Relaxed structures from a DFT study of Mn on Al's site at the As core of the perfect 60° dislocation in AlAs (F-43m)

They can include metastable forms and reference structures, such as a clean host or a free molecule. Learned potentials proposed many of the starting structures, and made any amorphous part.

The defect in the dipole's cell (Al287As288Mn, net moment 4 μB), relaxed in r2SCAN:
576
Lattice="18.933 -19.7561 -0.9002 22.6942 19.7561 0.4501 0 0 16.0645" pbc="T T T"
As 24.793 -0.431 -0.258
As 23.023 -3.706 -0.011
Al 18.333 -2.878 -0.021
Al 25.331 -2.856 -0.007
As 20.882 -6.992 0.146
Al 23.19 -6.167 0.123
As 16.09 -3.743 0.071
As 30.373 -3.407 0.145
As 20.667 -16.872 0.211
Al 23.033 -16.029 0.214
As 23.203 -13.562 0.234
As 25.621 -10.266 0.221
Al 20.938 -9.454 0.213
As 27.977 -6.906 0.184
Al 16.264 -6.195 0.213
Al 30.316 -5.967 0.241
Mn 11.691 -2.984 0.183
Al 16.137 -16.066 0.267
As 16.294 -13.612 0.326
Al 18.59 -12.752 0.262
Al 25.557 -12.755 0.256
As 18.635 -10.293 0.26
Al 27.963 -9.422 0.259
Al 14.076 -9.512 0.388
As 14.02 -7.089 0.398
Al 32.939 -2.76 0.426
As 11.784 -10.307 0.517
Al 9.467 -6.314 0.619
As 33.721 -0.408 0.645
As 40.49 -0.441 0.612
Al 36.052 0.409 0.617
As 7.154 -7.047 0.727
As 9.479 -3.922 0.759
As 36.533 2.842 0.784
Al 5.173 -2.853 0.881
Al 34.483 7.037 0.904
Al 32.155 3.958 0.972
As 32.166 6.359 1.013
As 5.789 -0.425 1.055
Al 1.224 0.448 1.061
Al 8.204 0.425 1.119
As 8.867 2.816 1.146
Al 29.848 10.292 1.113
As 29.871 3.239 1.157
Al 27.577 7.098 1.21
As 27.541 9.522 1.219
Al 30.325 0.858 1.262
Al 11.364 3.54 1.321
As 11.331 6.058 1.257
As 25.328 6.185 1.314
Al 13.674 6.961 1.318
As 20.684 9.448 1.337
As 13.677 9.472 1.251
Al 16.028 10.286 1.316
Al 22.993 10.288 1.308
As 23.049 12.749 1.332
As 16.092 12.768 1.311
Al 25.353 13.611 1.291
Al 25.474 3.734 1.368
As 18.413 6.154 1.381
Al 20.727 6.985 1.371
Al 18.452 13.571 1.352
As 18.659 16.034 1.408
As 25.541 16.069 1.367
Al 21.034 16.883 1.416
As 14.322 -0.515 1.536
As 16.249 2.851 1.456
As 23.221 2.863 1.478
Al 18.568 3.688 1.475
Al 16.609 0.393 1.622
As 21.353 -0.435 1.734
As 28.266 -0.34 1.727
Al 23.622 0.423 1.719
As 19.519 -3.712 2.005
As 26.623 -3.644 2.039
Al 14.853 -2.944 2.037
Al 21.8 -2.874 1.967
As 24.404 -6.971 2.146
Al 19.704 -6.17 2.146
Al 28.959 -2.716 2.067
Al 19.549 -16.036 2.227
Al 22.05 -12.738 2.243
As 22.108 -10.27 2.223
Al 24.436 -9.446 2.22
As 17.424 -7.015 2.22
Al 26.73 -6.12 2.168
As 17.225 -16.912 2.263
As 19.726 -13.576 2.263
Al 15.184 -12.765 2.345
As 29.124 -10.305 2.286
Al 17.489 -9.467 2.272
As 31.483 -6.878 2.276
As 12.668 -3.833 2.332
As 15.211 -10.327 2.377
Al 12.853 -6.241 2.399
Al 33.868 -6.131 2.415
Al 10.625 -9.523 2.538
As 34.036 -3.657 2.461
Al 36.471 -2.866 2.519
Al 32.546 0.672 2.542
As 10.596 -7.116 2.597
As 37.051 -0.449 2.648
Al 39.416 0.413 2.634
Al 6.056 -6.213 2.758
Al 8.444 -3.107 2.786
Al 35.484 3.761 2.8
As 6.132 -3.774 2.875
As 33.2 3.024 2.922
As 35.584 6.193 2.888
As 2.335 -0.41 3.047
Al 31.021 7.108 3.045
As 9.072 -0.732 3.063
Al 4.719 0.438 3.084
As 5.253 2.875 3.113
As 30.995 9.52 3.101
Al 7.675 3.652 3.164
Al 28.761 3.931 3.188
As 7.788 6.138 3.169
As 28.722 6.343 3.211
Al 10.156 6.933 3.25
Al 26.412 10.325 3.241
Al 12.511 10.352 3.241
As 12.67 2.759 3.337
As 14.89 6.146 3.344
Al 24.179 7.007 3.326
As 17.198 9.452 3.331
As 24.129 9.46 3.309
Al 19.531 10.273 3.345
As 26.444 12.764 3.284
Al 21.929 13.579 3.35
As 26.596 2.917 3.399
Al 15.001 3.666 3.428
As 21.891 6.161 3.384
Al 17.225 6.978 3.378
As 19.598 12.739 3.356
As 22.141 16.038 3.411
Al 24.478 16.916 3.393
Al 13.155 0.3 3.513
As 19.767 2.862 3.505
Al 22.054 3.703 3.472
As 17.847 -0.437 3.679
Al 20.131 0.412 3.691
Al 27.077 0.511 3.68
As 24.837 -0.417 3.76
As 23.027 -3.697 4.002
Al 18.317 -2.872 3.981
Al 25.338 -2.849 4.003
Al 23.194 -6.16 4.137
As 16.075 -3.743 4.059
As 20.672 -16.875 4.223
Al 23.04 -16.037 4.224
As 23.206 -13.568 4.248
As 25.622 -10.273 4.237
Al 20.939 -9.451 4.226
As 20.886 -6.988 4.16
As 27.973 -6.911 4.199
Al 16.258 -6.191 4.222
As 30.349 -3.416 4.15
Al 16.121 -16.07 4.275
As 16.289 -13.616 4.336
Al 18.586 -12.753 4.274
Al 25.561 -12.764 4.271
As 18.636 -10.293 4.273
Al 27.962 -9.426 4.276
Al 30.309 -5.973 4.253
Al 14.066 -9.501 4.387
As 14.005 -7.072 4.379
Al 11.642 -3.042 4.389
Al 32.882 -2.737 4.443
As 11.147 -0.647 4.386
As 11.776 -10.305 4.523
Al 9.459 -6.364 4.635
As 40.511 -0.446 4.621
As 33.476 -0.319 4.609
Al 35.904 0.435 4.62
As 7.141 -7.054 4.749
As 9.448 -3.973 4.771
As 36.505 2.846 4.79
Al 5.168 -2.842 4.907
Al 34.481 7.034 4.913
Al 32.183 3.927 4.963
As 32.167 6.333 5.024
As 5.801 -0.434 5.092
Al 8.256 0.337 5.088
Al 1.249 0.443 5.063
Al 29.845 10.286 5.131
As 8.869 2.764 5.163
As 29.914 3.139 5.152
Al 27.574 7.103 5.227
As 27.538 9.524 5.239
Al 11.359 3.489 5.306
As 11.334 6.028 5.269
As 25.324 6.191 5.335
Al 13.667 6.951 5.331
As 13.675 9.466 5.266
Al 16.026 10.283 5.331
Al 22.995 10.289 5.325
As 23.052 12.748 5.349
As 16.094 12.766 5.326
Al 25.356 13.61 5.31
Al 25.458 3.743 5.402
As 18.415 6.158 5.398
Al 20.728 6.986 5.389
As 20.686 9.449 5.354
Al 18.454 13.569 5.366
As 18.664 16.031 5.42
As 25.541 16.066 5.39
Al 21.04 16.88 5.427
As 16.252 2.852 5.469
As 23.212 2.862 5.498
Al 18.567 3.693 5.491
As 14.416 -0.516 5.601
As 21.345 -0.433 5.737
As 28.259 -0.362 5.749
Al 16.664 0.4 5.667
Al 23.619 0.423 5.721
As 19.515 -3.71 6.008
Al 21.797 -2.872 5.977
Al 30.236 0.933 6.047
As 26.625 -3.645 6.055
Al 14.918 -2.926 6.059
Al 28.972 -2.752 6.099
Al 19.542 -16.037 6.232
As 22.108 -10.27 6.235
Al 24.435 -9.445 6.231
As 17.424 -7.014 6.226
As 24.405 -6.969 6.159
Al 19.704 -6.167 6.156
Al 26.731 -6.123 6.183
As 17.215 -16.914 6.268
As 19.723 -13.577 6.273
Al 22.047 -12.737 6.25
As 29.125 -10.316 6.3
Al 17.49 -9.467 6.283
As 31.482 -6.88 6.288
Al 15.188 -12.765 6.354
As 15.211 -10.327 6.372
Al 12.866 -6.295 6.407
Al 33.865 -6.125 6.421
As 12.744 -3.874 6.383
As 34.031 -3.644 6.453
Al 36.466 -2.864 6.523
Al 10.629 -9.54 6.557
As 10.599 -7.132 6.619
As 37.005 -0.438 6.611
Al 39.387 0.414 6.612
Al 32.651 0.685 6.739
Al 6.052 -6.221 6.782
Al 8.445 -3.105 6.824
Al 35.508 3.772 6.822
As 6.135 -3.782 6.892
As 35.586 6.202 6.902
As 33.219 3.055 6.953
As 2.33 -0.409 7.067
Al 4.715 0.438 7.092
As 5.248 2.873 7.131
Al 31.031 7.096 7.058
As 30.997 9.508 7.115
As 9.037 -0.731 7.164
Al 7.676 3.626 7.166
Al 28.78 3.921 7.18
As 7.79 6.12 7.184
As 28.732 6.329 7.215
As 12.663 2.738 7.346
Al 10.159 6.915 7.257
Al 24.178 7.009 7.348
As 17.195 9.448 7.346
As 24.127 9.46 7.328
Al 12.51 10.347 7.254
Al 26.413 10.316 7.265
As 26.441 12.756 7.306
As 26.611 2.91 7.411
Al 14.995 3.653 7.439
As 14.885 6.136 7.358
As 21.891 6.16 7.402
Al 17.22 6.973 7.393
Al 19.528 10.271 7.36
As 19.596 12.737 7.371
Al 21.926 13.577 7.365
As 22.137 16.036 7.427
Al 24.472 16.918 7.407
Al 13.14 0.282 7.521
As 19.767 2.861 7.522
Al 22.053 3.704 7.495
As 17.879 -0.438 7.717
Al 20.156 0.415 7.718
Al 27.049 0.494 7.715
As 24.818 -0.429 7.773
As 23.029 -3.701 8.012
Al 18.34 -2.875 7.998
Al 25.339 -2.859 8.021
As 16.098 -3.75 8.083
As 20.659 -16.871 8.233
Al 23.027 -16.025 8.228
As 25.62 -10.27 8.248
Al 20.939 -9.454 8.239
As 20.886 -6.991 8.171
As 27.974 -6.912 8.214
Al 16.272 -6.202 8.237
Al 23.194 -6.164 8.151
As 30.362 -3.419 8.178
Al 16.131 -16.072 8.291
As 16.292 -13.619 8.346
As 23.199 -13.559 8.259
Al 18.589 -12.756 8.289
Al 25.557 -12.759 8.274
As 18.637 -10.296 8.284
Al 27.962 -9.429 8.288
Al 30.314 -5.981 8.271
Al 14.077 -9.536 8.396
As 14.029 -7.113 8.379
Al 11.629 -3.064 8.399
As 11.145 -0.678 8.438
As 11.779 -10.317 8.542
Al 32.912 -2.76 8.464
As 40.468 -0.44 8.612
Al 9.459 -6.391 8.66
As 33.604 -0.371 8.698
Al 35.984 0.424 8.653
As 7.14 -7.072 8.766
As 9.446 -3.998 8.797
As 36.518 2.847 8.813
Al 5.163 -2.846 8.92
Al 34.482 7.024 8.935
Al 32.18 3.928 8.999
As 32.165 6.332 9.047
As 5.766 -0.43 9.126
Al 1.2 0.452 9.052
Al 29.845 10.267 9.148
Al 8.21 0.339 9.166
As 8.857 2.757 9.192
As 29.911 3.126 9.167
Al 11.351 3.471 9.313
As 11.332 6.014 9.286
Al 13.664 6.944 9.343
Al 27.588 7.067 9.251
As 13.673 9.461 9.281
As 27.542 9.495 9.255
Al 16.022 10.282 9.343
Al 22.989 10.287 9.341
As 16.088 12.767 9.335
Al 25.349 13.611 9.323
Al 25.474 3.737 9.423
As 18.409 6.152 9.413
As 25.329 6.184 9.351
Al 20.722 6.984 9.404
As 20.681 9.446 9.369
As 23.046 12.747 9.365
Al 18.448 13.57 9.377
As 18.652 16.034 9.428
As 25.536 16.066 9.403
Al 21.026 16.881 9.435
As 16.244 2.842 9.486
As 23.224 2.861 9.514
Al 18.562 3.687 9.508
As 14.398 -0.528 9.642
Al 16.66 0.39 9.687
As 21.365 -0.435 9.76
As 28.265 -0.367 9.767
Al 23.634 0.423 9.751
As 19.537 -3.715 10.021
Al 21.814 -2.874 9.994
Al 30.273 0.898 10.01
As 26.624 -3.649 10.075
Al 14.945 -2.936 10.083
Al 28.973 -2.757 10.123
Al 24.434 -9.446 10.247
As 17.434 -7.024 10.241
As 24.402 -6.97 10.176
Al 19.712 -6.173 10.173
Al 26.731 -6.126 10.2
As 17.22 -16.91 10.291
Al 19.545 -16.037 10.252
As 19.723 -13.576 10.293
Al 22.047 -12.736 10.269
As 22.106 -10.269 10.253
As 29.123 -10.315 10.314
Al 17.495 -9.477 10.298
As 31.483 -6.885 10.306
As 12.791 -3.955 10.318
Al 15.193 -12.78 10.37
As 15.22 -10.348 10.386
Al 12.886 -6.369 10.405
Al 33.868 -6.137 10.44
As 34.041 -3.661 10.479
Al 36.475 -2.869 10.545
Al 10.628 -9.562 10.578
As 10.602 -7.154 10.641
Al 39.416 0.414 10.644
As 37.05 -0.449 10.65
Al 6.049 -6.233 10.796
Al 32.669 0.674 10.75
Al 35.506 3.766 10.846
As 6.125 -3.792 10.906
Al 8.439 -3.144 10.854
As 35.587 6.195 10.924
As 33.217 3.048 10.983
As 2.26 -0.405 11.058
Al 4.606 0.471 11.061
As 5.23 2.888 11.136
Al 31.028 7.081 11.085
As 30.994 9.493 11.135
Al 7.657 3.66 11.169
As 7.779 6.142 11.192
As 28.741 6.28 11.241
As 8.959 -0.748 11.278
Al 28.806 3.858 11.256
Al 10.154 6.92 11.265
As 24.124 9.457 11.341
Al 12.509 10.344 11.269
Al 26.406 10.319 11.267
As 26.435 12.757 11.315
As 12.651 2.747 11.387
As 26.613 2.896 11.435
As 14.882 6.136 11.375
As 21.889 6.16 11.415
Al 17.22 6.972 11.408
Al 24.176 7.004 11.362
As 17.192 9.447 11.36
Al 19.524 10.27 11.375
As 19.59 12.736 11.384
Al 21.919 13.577 11.378
As 22.121 16.036 11.435
Al 24.45 16.916 11.412
As 19.77 2.862 11.535
Al 15.003 3.657 11.462
Al 22.056 3.704 11.507
Al 13.265 0.35 11.613
As 17.893 -0.441 11.726
Al 20.164 0.417 11.73
As 24.834 -0.43 11.797
Al 27.075 0.485 11.755
As 23.027 -3.702 12.037
Al 18.368 -2.876 12.009
Al 25.339 -2.861 12.047
As 16.14 -3.763 12.081
As 20.884 -6.991 12.193
As 27.973 -6.912 12.231
Al 16.277 -6.217 12.25
Al 23.193 -6.165 12.171
As 30.364 -3.425 12.196
As 20.666 -16.871 12.254
Al 16.131 -16.069 12.316
Al 23.029 -16.026 12.251
As 23.201 -13.559 12.279
Al 18.589 -12.755 12.309
Al 25.554 -12.755 12.295
As 18.634 -10.295 12.307
As 25.618 -10.267 12.266
Al 20.938 -9.454 12.26
Al 27.961 -9.427 12.303
Al 30.313 -5.981 12.287
As 11.248 -0.923 12.254
As 16.291 -13.614 12.373
Al 14.083 -9.562 12.409
As 14.043 -7.148 12.389
Al 11.694 -3.344 12.379
Al 32.912 -2.767 12.481
As 11.779 -10.327 12.566
As 40.502 -0.445 12.641
Al 9.457 -6.423 12.686
As 33.613 -0.384 12.708
Al 35.995 0.418 12.673
As 7.133 -7.079 12.781
As 9.438 -4.031 12.825
As 36.518 2.844 12.835
Al 5.128 -2.858 12.921
Al 32.161 3.901 13.035
Al 34.475 7.013 12.957
As 5.607 -0.412 13.081
Al 7.942 0.439 13.134
Al 1.226 0.45 13.092
As 32.161 6.311 13.071
As 8.82 2.787 13.191
As 29.927 3.034 13.246
Al 27.571 7.089 13.241
Al 29.838 10.264 13.161
Al 11.335 3.501 13.347
As 11.323 6.032 13.302
As 13.672 9.463 13.298
As 27.53 9.51 13.256
Al 25.343 13.606 13.337
Al 25.472 3.726 13.446
As 18.413 6.158 13.429
As 25.324 6.177 13.362
Al 13.665 6.949 13.362
Al 20.727 6.986 13.42
As 20.681 9.449 13.384
Al 16.024 10.278 13.361
Al 22.989 10.288 13.356
As 23.04 12.747 13.379
As 16.092 12.759 13.353
Al 18.452 13.566 13.396
As 18.663 16.028 13.448
As 25.508 16.064 13.411
As 16.254 2.851 13.505
As 23.218 2.859 13.526
Al 18.571 3.695 13.522
Al 21.035 16.881 13.458
As 14.46 -0.521 13.667
Al 16.71 0.405 13.702
As 21.35 -0.438 13.775
As 28.278 -0.381 13.791
Al 23.619 0.42 13.761
Al 21.803 -2.877 14.018
As 19.521 -3.714 14.055
As 26.622 -3.655 14.095
Al 14.974 -2.967 14.064
Al 28.969 -2.752 14.136
As 24.401 -6.974 14.194
Al 19.705 -6.172 14.194
Al 26.728 -6.128 14.219
As 17.228 -16.91 14.309
Al 19.551 -16.036 14.273
As 19.725 -13.576 14.311
Al 22.049 -12.737 14.289
As 22.106 -10.27 14.271
As 29.123 -10.306 14.332
Al 17.488 -9.471 14.321
Al 24.433 -9.447 14.266
As 17.424 -7.017 14.27
As 31.484 -6.88 14.325
As 12.872 -4.009 14.33
Al 15.188 -12.767 14.397
As 15.209 -10.329 14.426
Al 12.914 -6.39 14.422
Al 33.871 -6.14 14.456
As 34.051 -3.669 14.49
Al 30.206 0.898 14.46
Al 10.629 -9.545 14.597
Al 36.483 -2.869 14.561
As 10.616 -7.141 14.667
As 37.086 -0.455 14.655
Al 39.437 0.413 14.659
Al 6.041 -6.233 14.81
As 11.14 -0.869 14.769
Al 32.715 0.642 14.776
As 6.104 -3.794 14.899
Al 8.411 -3.127 14.868
Al 35.502 3.76 14.869
As 35.588 6.191 14.944
As 33.214 3.035 15.013
As 8.775 -0.676 15.095
As 2.291 -0.406 15.107
Al 4.653 0.463 15.142
Al 31.018 7.102 15.092
As 30.996 9.512 15.148
As 5.237 2.887 15.162
Al 7.657 3.667 15.198
Al 28.78 3.954 15.209
As 7.78 6.149 15.215
As 28.713 6.359 15.238
Al 10.151 6.932 15.288
Al 12.51 10.35 15.288
Al 26.408 10.313 15.286
As 26.431 12.752 15.329
As 12.657 2.81 15.409
As 26.625 2.884 15.442
As 14.889 6.152 15.391
As 21.891 6.159 15.431
Al 17.227 6.98 15.426
Al 24.179 7.005 15.374
As 17.197 9.453 15.379
As 24.124 9.457 15.356
Al 19.529 10.274 15.394
As 19.594 12.74 15.405
Al 21.923 13.579 15.399
Al 24.462 16.917 15.443
Al 13.154 0.394 15.526
Al 15.018 3.677 15.484
Al 22.056 3.702 15.522
As 22.129 16.039 15.462
As 19.769 2.862 15.552
Al 27.043 0.443 15.748
As 17.885 -0.439 15.756
Al 20.16 0.416 15.754
